formula & space group & case & method & remark & result & experimental value \\
\hline
AlB2-type NbB2 & P6/mmm & - & SCAN & - & density of states within about 0.2 eV of the Fermi level 0.337 states/eV per atom; mean Fermi velocity 8.439 10⁵ m/s & - \\
orthorhombic LuAlO3 & Imma & - & r²SCAN+D3(BJ)-ATM & - & lowest optical phonon at the zone centre (negative if imaginary) 89.07 cm⁻¹; mean electronic relative permittivity 3.902; long-wavelength refractive index (mean over directions) 1.975 & LuAlO3 (Pnma): refractive index 1.94 (single crystal, at 365 nm, Ce-activated) \\
RbCd4P2Sb & R-3m & - & r²SCAN+rVV10 & - & volume 27.0 Å³ per atom & - \\
trigonal InAlMo2O8 & P-3m1 & - & MVS & doubtful & mean electron mass 2.33 electron masses & - \\
monoclinic Au2AsPS8 & C2 & - & vdW-DF2 & - & energy of formation -0.09 eV per atom & - \\
orthorhombic CoAlF5 & Immm & - & r2SCAN meta-GGA & - & largest spin moment on one atom 2.678 μB & - \\
D019 MoRh3 & P63/mmc & - & r2SCAN meta-GGA & - & lowest optical phonon at the zone centre (negative if imaginary) 108.3 cm⁻¹ & - \\
rhombohedral Cd5SSe3Te & R3m & external pressure of 2 GPa & PET-OMAD-S (machine-learned potential) & - & volume 27.5 Å³ per atom & - \\
monoclinic AgBrCl & P2_1/m & +2% [010] uniaxial strain & DFT-LDA & - & density of states within about 0.2 eV of the Fermi level 0.704 states/eV per atom & - \\
KSrRhF6 & P312 & +1.5% biaxial strain in the (11-20) plane, other dimensions held & DFT (PBEsol) & - & calculated band gap 1.93 eV & - \\
Ba2AlNbO6 & Fm-3m & +3% uniaxial strain along [111] & r2SCAN meta-GGA & - & lowest optical phonon at the zone centre (negative if imaginary) 125.8 cm⁻¹; mean electronic relative permittivity 4.530; long-wavelength refractive index (mean over directions) 2.128; birefringence (extraordinary less ordinary index) 0.014 & - \\
SrCa2SnO & P4/mmm & - & DFT-LDA & - & highest zone-centre vibration of the computed cell 396.3 cm⁻¹ & - \\